Computed values

Task: estimate the optB88-vdW result for neutral antisite tellurium on the tin sublattice (Te_Sn) in SnGeSeTe [No. 160] (28-atom supercell, elemental reference states) (remark: doubtful: it includes the strain energy of another functional's geometry).
Answer: energy of formation 2.0 eV